Simulation summary

| formula | case | method | remark | result |
|---|---|---|---|---|
| PH3(ads) on β-Si3N4(10-10), surface termination 4.5 NH2/nm² + 4.5 NH/nm² | molecular adsorption, coverage 0.76 nm⁻² | rev-vdW-DF2//r2SCAN+rVV10 | not checked against measurements | E_ads (negative for stable adsorption) -0.31 eV |
| Al(C2H5)3 on Al/Ni-terminated NiAl(110) with 2.1 preadsorbed PF3 per nm² | cell cross-section 0.94 nm^2 | r2SCAN+rVV10//rev-vdW-DF2 | the same calculation in rev-vdW-DF2 missed its lab check on clean surfaces | adsorption energy (negative values indicate binding) -1.30 eV; weakening of adsorption relative to the clean surface (positive if weaker) 0.08 eV |
| acetic acid adsorbed on Ge(100)-(2×1), with one SH and one H on each dimer, and every SH on the same side of the row | coverage 0.78 per nm², intact | r2SCAN+rVV10 | not checked against measurements | E_ads (negative for stable adsorption) -0.63 eV |
| O2 adsorbed on hydroxylated α-Al2O3(1-102), with 4.1 terminal OH and 4.1 bridging OH per nm² | molecular adsorption, coverage 0.82 nm⁻² | HSE06-D3//r2SCAN+rVV10 | not checked against measurements | E_ads (negative for stable adsorption) -0.11 eV |
| SiCl4 adsorbed on Ni-terminated δ-Ni2Si(100) (axes b < a < c) precovered with 13.4 Si per nm² | 1.05 nm² cell | rev-vdW-DF2 | this method missed its lab check on clean surfaces | adsorption energy (negative values indicate binding) -0.44 eV |
| Sc(Me-amd)3 adsorbed on Al/Sc-terminated Al3Sc(111) precovered with 6.9 H per nm² | 2.03 nm² cell, Me-amd: N,N'-dimethylacetamidinate | rev-vdW-DF2 | this method missed its lab check on clean surfaces; the search may have missed a lower arrangement of the layer | adsorption energy (negative values indicate binding) -1.99 eV |
| SiH2Cl2 on bare t-W2N(001) (β-Mo2N structure type) | molecular adsorption, coverage 0.68 nm⁻² | rev-vdW-DF2 | the same calculation in r2SCAN+rVV10 missed its lab check; the surface is metastable, as it has a lower form; at best metastable, as a reacted form is lower in r2SCAN+rVV10 | E_ads (negative for stable adsorption) -0.89 eV |
| MoOCl4 adsorbate on tetragonal MoSi2(112) (Si termination) precovered with CH3 at 6.5 nm⁻² | cell cross-section 1.24 nm^2 | rev-vdW-DF2 | this method missed its lab check on clean surfaces; the surface itself rearranges; the layer rearranges into a higher form than its reference, and a lower one may exist; an adsorbed state may be short-lived; the layer has a lower arrangement that the search missed; may include a further rebuilding of the surface | adsorption energy (negative values indicate binding) -1.51 eV |
| ZrF3/D0_23-ZrAl3(110) (Al-terminated) | - | rev-vdW-DF2 | this method missed its lab check | adsorption energy (negative values indicate binding) -2.71 eV; reaction energy of formation from solid zirconium, gaseous HF and gaseous H2 -5.96 eV |
| NF3 adsorbed on fluorinated anatase TiO2(101), with 5.2 terminal F and 5.2 bridging F per nm² | coverage 0.86 per nm², intact | RPBE-D3//r2SCAN+rVV10 | not checked against measurements | E_ads (negative for stable adsorption) -0.10 eV |
| W(CO)6 adsorbed on bare Al(111) | coverage 0.91 per nm², intact | r2SCAN+rVV10 | this method missed its lab check; at best metastable, as a reacted form is lower in r2SCAN+rVV10 | E_ads (negative for stable adsorption) -0.37 eV |
| TaCl5 adsorbed on amorphous HfO2 with 6.7 F per nm² | coverage 0.84 per nm², intact | HSE06-D3//r2SCAN+rVV10 | not checked against measurements; one small patch, and a learned potential made the glass; the surface is metastable, as it has a lower form | E_ads (negative for stable adsorption) -2.14 eV |